Calculated properties

HISS run on monoclinic hafnium(IV) oxide (P21/c), vacancy–tungsten defect pair (V(O)–W(Hf)), O site with 3 Hf ligands, mean bond length 2.08 Å, net spin moment 3 μB when the charge is -1 and 2 μB when it is -2 (remark: the spin is unsure; such values missed their lab check) finished: reorganisation energy λ for q = -1, starting at the q = -2 equilibrium geometry = 1.07 eV, electron–phonon coupling strength (Huang–Rhys factor) in charge state -1, from the geometry of charge state -2 = 36, effective phonon frequency ħΩ for charge state -1 in the -1/-2 configuration coordinate diagram = 24 meV, reorganisation energy λ for q = -2, starting at the q = -1 equilibrium geometry = 1.11 eV, electron–phonon coupling strength (Huang–Rhys factor) in charge state -2, from the geometry of charge state -1 = 32, effective phonon frequency ħΩ for charge state -2 in the -1/-2 configuration coordinate diagram = 29 meV
HISS run on cubic diamond (carbon), substitutional cobalt (Co(C)), net spin moment: 2 μB for charge -1, 3 μB for charge -2 (remark: such values missed their lab check) finished: reorganisation energy λ for q = -1, starting at the q = -2 equilibrium geometry = 0.24 eV, electron–phonon coupling strength (Huang–Rhys factor) in charge state -1, from the geometry of charge state -2 = 4.2, effective phonon frequency ħΩ for charge state -1 in the -1/-2 configuration coordinate diagram = 57 meV, reorganisation energy λ for q = -2, starting at the q = -1 equilibrium geometry = 0.25 eV, electron–phonon coupling strength (Huang–Rhys factor) in charge state -2, from the geometry of charge state -1 = 4.4, effective phonon frequency ħΩ for charge state -2 in the -1/-2 configuration coordinate diagram = 58 meV
HISS run on indium gallium zinc oxide (P2/m), vacancy–tungsten defect pair (V(Ga)–W(In)), cations ordered, In site, first shell of 6 O with mean distance 2.19 Å, m_tot = 0 μB at q = 0 and 1 μB at q = -1, metastable (not lowest-energy) state at q = 0 (remark: the same atoms are lower as another defect; such values missed their lab check) finished: reorganisation energy λ for q = 0, starting at the q = -1 equilibrium geometry = 1.22 eV, electron–phonon coupling strength (Huang–Rhys factor) in charge state 0, from the geometry of charge state -1 = 36, effective phonon frequency ħΩ for charge state 0 in the 0/-1 configuration coordinate diagram = 30 meV, reorganisation energy λ for q = -1, starting at the q = 0 equilibrium geometry = 1.23 eV, electron–phonon coupling strength (Huang–Rhys factor) in charge state -1, from the geometry of charge state 0 = 38, effective phonon frequency ħΩ for charge state -1 in the 0/-1 configuration coordinate diagram = 28 meV
HISS run on C-type scandium sesquioxide, nitrogen incorporated on the oxygen sublattice (N(O)), net spin moment: 1 μB for charge +2, 0 μB for charge +1 (remark: such values missed their lab check) finished: reorganisation energy λ for q = +2, starting at the q = +1 equilibrium geometry = 1.44 eV, electron–phonon coupling strength (Huang–Rhys factor) in charge state +2, from the geometry of charge state +1 = 23, effective phonon frequency ħΩ for charge state +2 in the +2/+1 configuration coordinate diagram = 60 meV, reorganisation energy λ for q = +1, starting at the q = +2 equilibrium geometry = 1.39 eV, electron–phonon coupling strength (Huang–Rhys factor) in charge state +1, from the geometry of charge state +2 = 23, effective phonon frequency ħΩ for charge state +1 in the +2/+1 configuration coordinate diagram = 55 meV
HSE06 run on periclase (magnesium monoxide), interstitial hydrogen (H(i)), net spin moment: 0 μB for charge +1, 1 μB for charge 0 (remark: one charge is never the lowest (negative U); such values missed their lab check) finished: reorganisation energy λ for q = +1, starting at the q = 0 equilibrium geometry = 3.93 eV
DD-r2SCAN run on wurtzite gallium mononitride (P63mc), cadmium–cadmium defect pair (Cd(Ga)–Cd(Ga)), net spin moment: 1 μB for charge -1, 0 μB for charge -2 (remark: the pair isn't bound at some charges; such values missed their lab check) finished: reorganisation energy λ for q = -1, starting at the q = -2 equilibrium geometry = 0.40 eV, electron–phonon coupling strength (Huang–Rhys factor) in charge state -1, from the geometry of charge state -2 = 9.4, effective phonon frequency ħΩ for charge state -1 in the -1/-2 configuration coordinate diagram = 33 meV, reorganisation energy λ for q = -2, starting at the q = -1 equilibrium geometry = 0.46 eV, electron–phonon coupling strength (Huang–Rhys factor) in charge state -2, from the geometry of charge state -1 = 10, effective phonon frequency ħΩ for charge state -2 in the -1/-2 configuration coordinate diagram = 37 meV
HSE06 run on fluorite calcium difluoride, yttrium incorporated on the calcium sublattice (Y(Ca)), net magnetization 1 μB (q = 0), 0 μB (q = -1), metastable geometry for q = -1 (remark: one charge is never the lowest (negative U); one charge would lose its carrier to a band; from an extrapolated curve; such values missed their lab check) finished: reorganisation energy λ for q = -1, starting at the q = 0 equilibrium geometry = 1.13 eV, electron–phonon coupling strength (Huang–Rhys factor) in charge state -1, from the geometry of charge state 0 = 26
HSE06 run on baddeleyite (zirconium(IV) oxide), beryllium incorporated on the zirconium sublattice (Be(Zr)), net spin moment: 1 μB for charge -1, 0 μB for charge -2 (remark: it has rearranged away from the named sites; one charge is never the lowest (negative U); from an extrapolated curve; such values missed their lab check) finished: reorganisation energy λ for q = -1, starting at the q = -2 equilibrium geometry = 1.14 eV, electron–phonon coupling strength (Huang–Rhys factor) in charge state -1, from the geometry of charge state -2 = 28
HSE06 run on 4H-carborundum, carbon–chlorine defect pair (C(i)–Cl(C)), C(h) site, total magnetization 0 μ_B (q = +1) and 1 μ_B (q = 0), metastable structure at q = +1 (remark: it has rearranged away from the named sites; such values missed their lab check) finished: reorganisation energy λ for q = +1, starting at the q = 0 equilibrium geometry = 0.49 eV, electron–phonon coupling strength (Huang–Rhys factor) in charge state +1, from the geometry of charge state 0 = 7.6, effective phonon frequency ħΩ for charge state +1 in the +1/0 configuration coordinate diagram = 59 meV, reorganisation energy λ for q = 0, starting at the q = +1 equilibrium geometry = 0.47 eV, electron–phonon coupling strength (Huang–Rhys factor) in charge state 0, from the geometry of charge state +1 = 7.1, effective phonon frequency ħΩ for charge state 0 in the +1/0 configuration coordinate diagram = 60 meV
DD-r2SCAN run on rutile titanium(IV) oxide (P42/mnm), molybdenum incorporated on the titanium sublattice (Mo(Ti)), net spin moment: 1 μB for charge +1, 2 μB for charge 0 (remark: depends on the cell's size; such values missed their lab check) finished: reorganisation energy λ for q = +1, starting at the q = 0 equilibrium geometry = 0.88 eV, electron–phonon coupling strength (Huang–Rhys factor) in charge state +1, from the geometry of charge state 0 = 25, effective phonon frequency ħΩ for charge state +1 in the +1/0 configuration coordinate diagram = 28 meV, reorganisation energy λ for q = 0, starting at the q = +1 equilibrium geometry = 0.83 eV, electron–phonon coupling strength (Huang–Rhys factor) in charge state 0, from the geometry of charge state +1 = 26, effective phonon frequency ħΩ for charge state 0 in the +1/0 configuration coordinate diagram = 25 meV
r2SCAN run on α-quartz silicon(IV) oxide, hydrogen–vacancy defect pair (H(i)–V(O)), net spin moment: 0 μB for charge +3, 1 μB for charge +2 (remark: one charge is never the lowest (negative U); the pair isn't bound at some charges; an unsure charge correction; from an extrapolated curve; such values missed their lab check) finished: reorganisation energy λ for q = +2, starting at the q = +3 equilibrium geometry = 2.48 eV, electron–phonon coupling strength (Huang–Rhys factor) in charge state +2, from the geometry of charge state +3 = 64
HSE06 run on zincblende gallium monophosphide, gallium on the phosphorus site (Ga(P)), net spin moment: 2 μB for charge 0, 1 μB for charge -1 (remark: the spin is unsure; such values missed their lab check) finished: reorganisation energy λ for q = 0, starting at the q = -1 equilibrium geometry = 0.26 eV, electron–phonon coupling strength (Huang–Rhys factor) in charge state 0, from the geometry of charge state -1 = 13, effective phonon frequency ħΩ for charge state 0 in the 0/-1 configuration coordinate diagram = 19 meV, reorganisation energy λ for q = -1, starting at the q = 0 equilibrium geometry = 0.29 eV, electron–phonon coupling strength (Huang–Rhys factor) in charge state -1, from the geometry of charge state 0 = 13, effective phonon frequency ħΩ for charge state -1 in the 0/-1 configuration coordinate diagram = 22 meV
r2SCAN run on 2H-WSe2 (P63/mmc), P on Se's site, net spin 1 μB at charge 0 and 0 μB at charge -1 (remark: depends on the cell's size; such values missed their lab check) finished: reorganisation energy λ for q = 0, starting at the q = -1 equilibrium geometry = 0.02 eV, electron–phonon coupling strength (Huang–Rhys factor) in charge state 0, from the geometry of charge state -1 = 0.98, effective phonon frequency ħΩ for charge state 0 in the 0/-1 configuration coordinate diagram = 15 meV, reorganisation energy λ for q = -1, starting at the q = 0 equilibrium geometry = 0.02 eV, electron–phonon coupling strength (Huang–Rhys factor) in charge state -1, from the geometry of charge state 0 = 1.1, effective phonon frequency ħΩ for charge state -1 in the 0/-1 configuration coordinate diagram = 17 meV
DD-r2SCAN run on rhombohedral LaAlO3, bismuth dopant on an aluminum site, net spin 1 μB at charge +1 and 0 μB at charge 0 (remark: one charge is never the lowest (negative U); such values missed their lab check) finished: reorganisation energy λ for q = +1, starting at the q = 0 equilibrium geometry = 1.29 eV, electron–phonon coupling strength (Huang–Rhys factor) in charge state +1, from the geometry of charge state 0 = 49, effective phonon frequency ħΩ for charge state +1 in the +1/0 configuration coordinate diagram = 21 meV, reorganisation energy λ for q = 0, starting at the q = +1 equilibrium geometry = 1.26 eV, electron–phonon coupling strength (Huang–Rhys factor) in charge state 0, from the geometry of charge state +1 = 39, effective phonon frequency ħΩ for charge state 0 in the +1/0 configuration coordinate diagram = 27 meV
DD-r2SCAN run on zircon-type ZrSiO4, silicon-site vacancy (V(Si)), net magnetization 0 μB (q = -2), 1 μB (q = -3), metastable geometry for q = -2 (remark: one charge is never the lowest (negative U); a lower electronic state was found; such values missed their lab check) finished: reorganisation energy λ for q = -2, starting at the q = -3 equilibrium geometry = 2.63 eV, reorganisation energy λ for q = -3, starting at the q = -2 equilibrium geometry = 5.02 eV
DD-r2SCAN run on zincite (zinc monoxide), sulfur incorporated on the oxygen sublattice (S(O)), net spin moment: 0 μB for charge +2, 1 μB for charge +1 (remark: one charge is never the lowest (negative U); from an extrapolated curve; such values missed their lab check) finished: reorganisation energy λ for q = +2, starting at the q = +1 equilibrium geometry = 1.92 eV, reorganisation energy λ for q = +1, starting at the q = +2 equilibrium geometry = 3.08 eV
HSE06 run on beta-Si3N4 (P63/m), C on Si's site, net spin 0 μB at charge -2 and 1 μB at charge -3 (remark: one charge is never the lowest (negative U); such values missed their lab check) finished: reorganisation energy λ for q = -2, starting at the q = -3 equilibrium geometry = 1.72 eV
HISS run on antiferrodistortive strontium titanium trioxide, gold incorporated on the titanium sublattice (Au(Ti)), net spin moment: 0 μB for charge -1, 1 μB for charge -2 (remark: one charge is never the lowest (negative U); depends on the cell's size; may include a distortion of the host itself; such values missed their lab check) finished: reorganisation energy λ for q = -1, starting at the q = -2 equilibrium geometry = 1.39 eV, electron–phonon coupling strength (Huang–Rhys factor) in charge state -1, from the geometry of charge state -2 = 36, effective phonon frequency ħΩ for charge state -1 in the -1/-2 configuration coordinate diagram = 33 meV, reorganisation energy λ for q = -2, starting at the q = -1 equilibrium geometry = 1.45 eV, electron–phonon coupling strength (Huang–Rhys factor) in charge state -2, from the geometry of charge state -1 = 38, effective phonon frequency ħΩ for charge state -2 in the -1/-2 configuration coordinate diagram = 33 meV
HISS run on diamond-cubic Ge (Fd-3m), Si on Ge's site next to interstitial H, net spin 0 μB at charge +1 and 1 μB at charge 0 (remark: one charge is never the lowest (negative U); such values missed their lab check) finished: reorganisation energy λ for q = +1, starting at the q = 0 equilibrium geometry = 0.08 eV, electron–phonon coupling strength (Huang–Rhys factor) in charge state +1, from the geometry of charge state 0 = 4.3, effective phonon frequency ħΩ for charge state +1 in the +1/0 configuration coordinate diagram = 20 meV, reorganisation energy λ for q = 0, starting at the q = +1 equilibrium geometry = 0.07 eV, electron–phonon coupling strength (Huang–Rhys factor) in charge state 0, from the geometry of charge state +1 = 3.9, effective phonon frequency ħΩ for charge state 0 in the +1/0 configuration coordinate diagram = 17 meV
r2SCAN run on wurtzite AlN (P63mc), Ga on Al's site next to a vacancy of Al, net spin 3 μB at charge 0 and 2 μB at charge -1 (remark: such values missed their lab check) finished: reorganisation energy λ for q = 0, starting at the q = -1 equilibrium geometry = 0.52 eV, electron–phonon coupling strength (Huang–Rhys factor) in charge state 0, from the geometry of charge state -1 = 7.5, effective phonon frequency ħΩ for charge state 0 in the 0/-1 configuration coordinate diagram = 55 meV, reorganisation energy λ for q = -1, starting at the q = 0 equilibrium geometry = 0.47 eV, electron–phonon coupling strength (Huang–Rhys factor) in charge state -1, from the geometry of charge state 0 = 6.3, effective phonon frequency ħΩ for charge state -1 in the 0/-1 configuration coordinate diagram = 60 meV
r2SCAN run on monoclinic gallium sesquioxide, vacancy–sulfur defect pair (V(O)–S(O)), on O bonded to 3 Ga at 1.91 Å on average and O bonded to 4 Ga at 2.01 Å on average, magnetization 0 μB per cell at charge +2 and 1 μB per cell at charge +1, not the lowest-energy form at charge +1 (remark: one charge is never the lowest (negative U); one charge would lose its carrier to a band; from an extrapolated curve; such values missed their lab check) finished: reorganisation energy λ for q = +1, starting at the q = +2 equilibrium geometry = 0.58 eV, electron–phonon coupling strength (Huang–Rhys factor) in charge state +1, from the geometry of charge state +2 = 23
HISS run on diamond cubic elemental silicon, nitrogen–carbon defect pair (N(i)–C(i)), net spin moment: 1 μB for charge 0, 0 μB for charge -1 (remark: such values missed their lab check) finished: reorganisation energy λ for q = 0, starting at the q = -1 equilibrium geometry = 0.12 eV, electron–phonon coupling strength (Huang–Rhys factor) in charge state 0, from the geometry of charge state -1 = 3.0, effective phonon frequency ħΩ for charge state 0 in the 0/-1 configuration coordinate diagram = 41 meV, reorganisation energy λ for q = -1, starting at the q = 0 equilibrium geometry = 0.12 eV, electron–phonon coupling strength (Huang–Rhys factor) in charge state -1, from the geometry of charge state 0 = 2.9, effective phonon frequency ħΩ for charge state -1 in the 0/-1 configuration coordinate diagram = 43 meV
HISS run on zincblende aluminium arsenide (F-43m), arsenic-site vacancy (V(As)), net spin moment: 1 μB for charge 0, 0 μB for charge -1 (remark: one charge is never the lowest (negative U); such values missed their lab check) finished: reorganisation energy λ for q = 0, starting at the q = -1 equilibrium geometry = 0.57 eV, electron–phonon coupling strength (Huang–Rhys factor) in charge state 0, from the geometry of charge state -1 = 34, effective phonon frequency ħΩ for charge state 0 in the 0/-1 configuration coordinate diagram = 16 meV, reorganisation energy λ for q = -1, starting at the q = 0 equilibrium geometry = 0.64 eV, electron–phonon coupling strength (Huang–Rhys factor) in charge state -1, from the geometry of charge state 0 = 29, effective phonon frequency ħΩ for charge state -1 in the 0/-1 configuration coordinate diagram = 22 meV
DD-r2SCAN run on rutile germanium(IV) oxide (P42/mnm), tantalum incorporated on the germanium sublattice (Ta(Ge)), net spin moment: 0 μB for charge +1, 1 μB for charge 0 (remark: such values missed their lab check) finished: reorganisation energy λ for q = +1, starting at the q = 0 equilibrium geometry = 0.84 eV, electron–phonon coupling strength (Huang–Rhys factor) in charge state +1, from the geometry of charge state 0 = 12, effective phonon frequency ħΩ for charge state +1 in the +1/0 configuration coordinate diagram = 62 meV, reorganisation energy λ for q = 0, starting at the q = +1 equilibrium geometry = 0.82 eV, electron–phonon coupling strength (Huang–Rhys factor) in charge state 0, from the geometry of charge state +1 = 12, effective phonon frequency ħΩ for charge state 0 in the +1/0 configuration coordinate diagram = 61 meV
HISS run on rutile SnO2 (P42/mnm), Hg on Sn's site, net spin 1 μB at charge -1 and 0 μB at charge -2 (remark: such values missed their lab check) finished: reorganisation energy λ for q = -1, starting at the q = -2 equilibrium geometry = 0.87 eV, electron–phonon coupling strength (Huang–Rhys factor) in charge state -1, from the geometry of charge state -2 = 17, effective phonon frequency ħΩ for charge state -1 in the -1/-2 configuration coordinate diagram = 43 meV, reorganisation energy λ for q = -2, starting at the q = -1 equilibrium geometry = 1.00 eV, electron–phonon coupling strength (Huang–Rhys factor) in charge state -2, from the geometry of charge state -1 = 20, effective phonon frequency ħΩ for charge state -2 in the -1/-2 configuration coordinate diagram = 43 meV
r2SCAN run on HfZrO4 (Pc), La on Hf's site, net spin 2 μB at charge +1 and 1 μB at charge 0 (remark: the same atoms are lower as another defect; from an extrapolated curve; such values missed their lab check) finished: reorganisation energy λ for q = +1, starting at the q = 0 equilibrium geometry = 0.70 eV, electron–phonon coupling strength (Huang–Rhys factor) in charge state +1, from the geometry of charge state 0 = 21
HSE06 run on alpha-aluminum(III) oxide, interstitial tantalum (Ta(i)), net magnetization 0 μB (q = +3), 1 μB (q = +2), metastable geometry for q = +2 (remark: one charge is never the lowest (negative U); it has rearranged away from the named sites; such values missed their lab check) finished: reorganisation energy λ for q = +3, starting at the q = +2 equilibrium geometry = 1.17 eV, electron–phonon coupling strength (Huang–Rhys factor) in charge state +3, from the geometry of charge state +2 = 18, effective phonon frequency ħΩ for charge state +3 in the +3/+2 configuration coordinate diagram = 55 meV, reorganisation energy λ for q = +2, starting at the q = +3 equilibrium geometry = 1.13 eV, electron–phonon coupling strength (Huang–Rhys factor) in charge state +2, from the geometry of charge state +3 = 17, effective phonon frequency ħΩ for charge state +2 in the +3/+2 configuration coordinate diagram = 54 meV
HSE06 run on alpha-tin(II) oxide, oxygen-site vacancy (V(O)), net spin moment: 0 μB for charge +2, 1 μB for charge +1 (remark: one charge is never the lowest (negative U); such values missed their lab check) finished: reorganisation energy λ for q = +2, starting at the q = +1 equilibrium geometry = 0.63 eV, electron–phonon coupling strength (Huang–Rhys factor) in charge state +2, from the geometry of charge state +1 = 32, effective phonon frequency ħΩ for charge state +2 in the +2/+1 configuration coordinate diagram = 16 meV, effective phonon frequency ħΩ for charge state +1 in the +2/+1 configuration coordinate diagram = 16 meV
DD-r2SCAN run on CuAu-I ordered InGaAs2 (P-4m2), Cu on Ga's site, net spin 1 μB at charge -1 and 0 μB at charge -2 (remark: such values missed their lab check) finished: reorganisation energy λ for q = -1, starting at the q = -2 equilibrium geometry = 0.08 eV, electron–phonon coupling strength (Huang–Rhys factor) in charge state -1, from the geometry of charge state -2 = 6.5, effective phonon frequency ħΩ for charge state -1 in the -1/-2 configuration coordinate diagram = 11 meV, reorganisation energy λ for q = -2, starting at the q = -1 equilibrium geometry = 0.09 eV, electron–phonon coupling strength (Huang–Rhys factor) in charge state -2, from the geometry of charge state -1 = 6.8, effective phonon frequency ħΩ for charge state -2 in the -1/-2 configuration coordinate diagram = 12 meV
HISS run on cubic yttrium sesquioxide, antimony incorporated on the yttrium sublattice (Sb(Y)), Y site with 6 O ligands, mean bond length 2.28 Å, net spin moment 1 μB when the charge is -3 and 0 μB when it is -4 (remark: it has rearranged away from the named sites; one charge is never the lowest (negative U); the same atoms are lower as another defect; such values missed their lab check) finished: reorganisation energy λ for q = -3, starting at the q = -4 equilibrium geometry = 1.05 eV, electron–phonon coupling strength (Huang–Rhys factor) in charge state -3, from the geometry of charge state -4 = 34, effective phonon frequency ħΩ for charge state -3 in the -3/-4 configuration coordinate diagram = 25 meV, reorganisation energy λ for q = -4, starting at the q = -3 equilibrium geometry = 1.11 eV, electron–phonon coupling strength (Huang–Rhys factor) in charge state -4, from the geometry of charge state -3 = 33, effective phonon frequency ħΩ for charge state -4 in the -3/-4 configuration coordinate diagram = 28 meV
HSE06 run on sinoite (disilicon dinitride oxide), bismuth incorporated on the silicon sublattice (Bi(Si)), net spin moment: 0 μB for charge -1, 1 μB for charge -2 (remark: it has rearranged away from the named sites; one charge is never the lowest (negative U); such values missed their lab check) finished: reorganisation energy λ for q = -1, starting at the q = -2 equilibrium geometry = 1.31 eV, electron–phonon coupling strength (Huang–Rhys factor) in charge state -1, from the geometry of charge state -2 = 60, effective phonon frequency ħΩ for charge state -1 in the -1/-2 configuration coordinate diagram = 18 meV, reorganisation energy λ for q = -2, starting at the q = -1 equilibrium geometry = 1.26 eV, electron–phonon coupling strength (Huang–Rhys factor) in charge state -2, from the geometry of charge state -1 = 72, effective phonon frequency ħΩ for charge state -2 in the -1/-2 configuration coordinate diagram = 14 meV
DD-RSH-CAM run on AlSb (F-43m), Bi on Al's site (remark: unreliable, as a larger cell changes the relaxation energy greatly) finished: lattice relaxation energy for electron capture by the +1 charge state = 0.14 eV, average phonon energy for electron capture in charge state +1 = 27 meV